Calculated properties

Crystal	Symmetry	System	Method	Remark	Result
pristine p(2×2)-reconstructed Si(100) with buckled dimers	-	C atom (in C6H15O3Si; bonded to 3 H and C; one of 3 alike) of reacted Si(OEt)4 (split into C6H15O3Si (on Si) and C2H5O (on Si)), adsorbed at a surface density of 0.85 × 10¹⁴ per cm²	r2SCAN on r2SCAN+rVV10 geometries	other products may be lower	C Bader charge (ground state) -0.03 e; C Bader charge (core-hole state, incl. hole charge) -1.16 e; increase in the adsorbate's Bader electron population with the core hole (an overestimate of the charge transfer) 0.13; spread of the C 1s initial-state shifts across like atoms (highest minus lowest) 0.24 eV
Mo(110)-(2×1) with 0.5 ML of O in threefold hollow sites	-	C atom (bonded to H and 2 C) of intact adsorbed hexafluoroacetylacetone (enol), adsorbed at a surface density of 0.89 × 10¹⁴ per cm²	r2SCAN on r2SCAN+rVV10 geometries	at best metastable, as a reacted form is lower	C Bader charge (ground state) 0.13 e; C Bader charge (core-hole state, incl. hole charge) -1.22 e; increase in the adsorbate's Bader electron population with the core hole (an overestimate of the charge transfer) 0.68
HfO$_{2}$($\bar{1}$11) (monoclinic, clean surface)	-	C atom (bonded to 3 H and In, and to Hf of the surface) of intact adsorbed InMe3, adsorbed at a surface density of 0.76 × 10¹⁴ per cm²	r2SCAN on r2SCAN+rVV10 geometries	-	C Bader charge (ground state) -0.53 e; C Bader charge (core-hole state, incl. hole charge) -1.24 e; increase in the adsorbate's Bader electron population with the core hole (an overestimate of the charge transfer) 0.18
bare AlN(10-10)	-	C atom (bonded to 3 H and O) of intact adsorbed MeOH, coverage 1.08 per nm²	r2SCAN on r2SCAN+rVV10 geometries	at best metastable, as a reacted form is lower	C Bader charge (ground state) 0.40 e; C Bader charge (core-hole state, incl. hole charge) -0.65 e; increase in the adsorbate's Bader electron population with the core hole (an overestimate of the charge transfer) 0.22
pristine Ru(0001)	-	C atom (bonded to 3 F, and to Ru of the surface) of intact adsorbed CF3, adsorbed at a surface density of 0.99 × 10¹⁴ per cm²	r2SCAN on r2SCAN+rVV10 geometries	-	C Bader charge (ground state) 1.48 e; C Bader charge (core-hole state, incl. hole charge) 0.77 e; increase in the adsorbate's Bader electron population with the core hole (an overestimate of the charge transfer) 0.69
α-cristobalite SiO$_{2}$(101) with 4.9 Q³ silanols/nm²	-	C atom (in a molecule with no bond to the surface; bonded to 4 C) of intact adsorbed tBuCOOH, adsorbed at a surface density of 0.61 × 10¹⁴ per cm²	r2SCAN on r2SCAN+rVV10 geometries	-	C Bader charge (ground state) 0.09 e; C Bader charge (core-hole state, incl. hole charge) -1.00 e; increase in the adsorbate's Bader electron population with the core hole (an overestimate of the charge transfer) 0.06
4H-SiC	P63mc	P on Si's site next to interstitial O, 4H polytype, charge +1, on the Si site with 4 C at 1.88 to 1.89 Å and the C site with 4 Si at 1.88 to 1.90 Å	r2SCAN	-	net atomic charge from Bader analysis for one C atom 0.9 Å from the center of the defect -1.31 e; net atomic charge from Bader analysis for one C atom 2.2 Å from the center of the defect -2.44 e; net atomic charge from Bader analysis for one Si atom 2.3 Å from the center of the defect 2.79 e; net atomic charge from Bader analysis for one Si atom 2.5 Å from the center of the defect 2.85 e; net atomic charge from Bader analysis for one C atom 2.5 Å from the center of the defect -2.47 e; net atomic charge from Bader analysis for one Si atom 2.6 Å from the center of the defect 2.75 e
hydroxylated α-Al2O3(0001), with 15.3 bridging OH per nm²	-	C atom (in C2H5Al; bonded to 2 H, C and Al) of the adsorbed product of the step O-H* + O-AlEt2* → (O)2AlEt* + C2H6 (earlier: AlEt3 monomer binds at O-H and loses Et as C2H6), coverage 0.73 per nm²	r2SCAN on r2SCAN+rVV10 geometries	the product may have lower forms	C Bader charge (ground state) -0.62 e; C Bader charge (core-hole state, incl. hole charge) -1.31 e; increase in the adsorbate's Bader electron population with the core hole (an overestimate of the charge transfer) 0.11